Simulation summary

r²SCAN gives the 12 O atoms (those within 4 Å of the defect) at an O vacancy (charge +2; the missing O was bonded to 1 In and 2 Zn; nearest metals Zn at 2.0 Å, In at 2.1 Å, Zn at 2.4 Å, Zn at 3.4 Å and Zn at 3.4 Å) in amorphous ternary oxide containing indium and zinc in a mole ratio of 1 to 1 (remark: not checked against measurements; a learned potential made the glass; includes a lasting rearrangement of the glass; without the cell's charged background, about 0.2 eV higher per unit of positive charge) an average defect-induced change in the initial-state O 1s binding energy of the same atoms of 0.22 eV.
r²SCAN+rVV10 gives Nb_In point defect in suspended monolayer InSe (remark: not checked against measurements) a formation energy of the neutral defect with bcc Nb and solid In as references of 1.69 eV.